Computed values

| compound | space group | method | remark | formation energy [eV/atom] |
|---|---|---|---|---|
| monoclinic Pt3CoGe2Si2 | Pm | SCAN | doubtful: it includes the strain energy of another functional's geometry | -0.6 |
| orthorhombic PdAg7 | Pmm2 | PET-OMAD-S (machine-learned potential) | - | 0.0 |
| PrNi6Zn6 | Immm | GGA-PBE | - | -0.3 |
| Ga2AlAs3 | Cc | GGA-PBEsol | doubtful: it includes the strain energy of another functional's geometry | -0.3 |
| orthorhombic TiWO5 | Amm2 | DFT-LDA | - | -2.8 |
| GaAl2BN4 | Cm | DFT-LDA | doubtful: it includes the strain energy of another functional's geometry | -1.4 |
| InCrCN | P4/mmm | SevenNet-0 (machine-learned potential) | - | 0.6 |
| tetragonal HfZr2VN4 | P4mm | MACE-MPA-0 (machine-learned potential) | - | -1.6 |
| HfSiC2 | P63mc | r²SCAN | doubtful: it includes the strain energy of another functional's geometry | -0.2 |
| hexagonal ZrTaN2 | P-6 | DFT-LDA | doubtful: it includes the strain energy of another functional's geometry | -1.9 |
| NiCo2Te4 | Fd-3m | GGA-PBE | doubtful: it includes the strain energy of another functional's geometry | -0.2 |
| chalcopyrite lithium indium sulfide | I-42d | GGA-PBEsol | - | -1.0 |